Computed values

CdZn$_{3}$SnO$_{6}$ (R3m, #160), neutral Sn-on-Zn antisite defect (site 2 of 3), 33-atom simulation cell
functional: r2SCAN
calculated E$_{gap}$ (HOMO-LUMO): 0.174 eV

Ca$_{4}$Bi$_{2}$Sb (I$\bar{4}$2d, #122), neutral Bi vacancy, 28 atoms per supercell, pure elements as reference
functional: PBEsol
E$_{form}$: 0.76 eV

Bi$_{2}$SSe$_{2}$ (Pnma, #62), (001) slab, thickness t = 17.3 Å
functional: PBEsol
conduction band minimum below the vacuum level: 4.39 eV

delafossite ScCuO$_{2}$ (R$\bar{3}$m, #166), Te-on-Sc substitution, substitution level 1/7
functional: PBEsol+U
net spin magnetic moment per cell: 1 μB
maximum spin magnetic moment on a single atom: 0.205 μB

Rb$_{2}$TeO$_{2}$F$_{4}$ (I4/m, #87)
functional: PBEsol
polycrystalline shear modulus in the Voigt-Reuss-Hill approximation: 6.10 GPa
polycrystalline Young's modulus (Hill): 15.75 GPa
c$_{11}$: 19.61 GPa
c$_{12}$: 8.46 GPa
c$_{13}$: 8.39 GPa

Au$_{8}$Ga$_{2}$Sb (C2/m, #12), (110) slab, thickness t = 3.7 Å
functional: PBEsol
average DOS within approximately ±0.2 eV of the Fermi level: 0.331 states/eV per atom

KCr$_{4}$O$_{8}$ (I4/m, #87), neutral O vacancy (site 1 of 2), 26 atoms per supercell, pure elements as reference
functional: PBEsol
E$_{form}$: 4.27 eV

TaMoIr2 (P4/mmm), Mn substituting for Ir, 1 in 16
functional: PBEsol
energy of substitution: 1.30 eV

In$_{2}$Al$_{2}$N$_{3}$As (Pm, #6), neutral Al-on-In antisite defect (site 2 of 4), 32 atoms per supercell, pure elements as reference
functional: HSE06
remark: doubtful: it includes the strain energy of another functional's geometry
E$_{form}$: -2.07 eV

TiF (R$\bar{3}$m, #166), atomically thin sheet, 1 layer thick
functional: r2SCAN
work function φ: 4.10 eV

Ta9Pd25Si2 (Immm), middle pair
functional: HSE06
remark: doubtful: it includes the strain energy of another functional's geometry
defect–defect interaction energy (negative if attractive): 0.203 eV

Cr$_{2}$InSe$_{4}$ (I4$_{1}$/amd, #141), Zn-on-In substitution, substitution level 1/4
functional: r2SCAN
average DOS within approximately ±0.4 eV of the Fermi level: 0.299 states/eV per atom
near-E$_{F}$ spin polarization: 77.43 %
net spin magnetic moment per cell: 26.39 μB
maximum spin magnetic moment on a single atom: 3.314 μB

CaNi$_{4}$AsP$_{2}$ (P4/mmm, #123), neutral P-on-As antisite defect, 32-atom simulation cell
functional: HSE06
average DOS within approximately ±0.4 eV of the Fermi level: 0.416 states/eV per atom

La3Ni4In2 (C2/m)
functional: PBEsol
remark: doubtful: the average over energy may be far from the value at the Fermi level itself, and can even change the other way
average DOS within approximately ±0.4 eV of the Fermi level: 0.790 states/eV per atom

In$_{3}$GaAl$_{3}$N$_{7}$ (R3m, #160), neutral Al vacancy (site 2 of 3), 42-atom simulation cell
functional: LDA
remark: doubtful: the moment doesn't fit the electron count, so bands are partly filled on this k-mesh
net spin magnetic moment per cell: 2.75 μB
maximum spin magnetic moment on a single atom: 0.741 μB

Ti$_{2}$ZnAl$_{3}$ (Cmmm, #65), (100) slab, thickness t = 3.8 Å
functional: HSE12s
remark: doubtful: it includes the strain energy of another functional's geometry
surface energy per unit area: 1.99 J/m^2

ZnAs2 (Pna21)
functional: r2SCAN
electron effective mass: 0.47 m0
measured: ZnAs2 (monoclinic, P21/c): electron mass 0.35 m_e

Tl2VCl5F (I4mm)
functional: PBEsol+DMFT
calculated band gap: 0.34 eV

BaPt$_{4}$In (F$\bar{4}$3m, #216)
functional: HSE06
remark: doubtful
average DOS within approximately ±0.4 eV of the Fermi level: 0.264 states/eV per atom

Fe$_{2}$RhPd (P4/mmm, #123), Pt-on-Pd substitution, substitution level 1/8
functional: PBEsol+DMFT
highest long-lived on-site d-electron moment in the paramagnetic (PM) phase: 2.508 μB
highest instantaneous on-site magnetic moment of the d electrons: 2.772 μB

Ti$_{6}$TlSnC$_{2}$ (Fm$\bar{3}$m, #225)
functional: vdW-DF-cx
average DOS within approximately ±0.4 eV of the Fermi level: 0.882 states/eV per atom
polycrystalline shear modulus in the Voigt-Reuss-Hill approximation: 78.12 GPa
polycrystalline Young's modulus (Hill): 201.0 GPa
alloy formation enthalpy from the Pm$\bar{3}$m parent compounds Ti$_{3}$SnC and Ti$_{3}$TlC: -9.718 meV atom⁻¹
Poisson's ratio (Voigt–Reuss–Hill average): 0.286
polycrystalline longitudinal sound velocity: 6.106 km/s

Sc$_{2}$Se$_{3}$ (R$\bar{3}$m, #166), As-on-Se substitution (6-fold site), substitution level 1/21
functional: LDA
calculated widest band gap in the vicinity of the Fermi level: 0.860 eV
calculated E$_{gap}$ (HOMO-LUMO): 0.000 eV
measured: undoped Sc2Se3 (Fddd): band gap 2.13 eV

Pt$_{2}$NiAl$_{4}$ (R$\bar{3}$m, #166), (10$\bar{1}$0) slab, thickness t = 3.6 Å
functional: vdW-DF3-opt2
remark: doubtful: it includes the strain energy of another functional's geometry
surface energy per unit area: 1.85 J/m^2

Si8Se3S (Cm)
functional: rev-vdW-DF2
remark: doubtful: it relaxed to a cell whose proportions differ from the given one's by over 8%
bulk modulus B: 39 GPa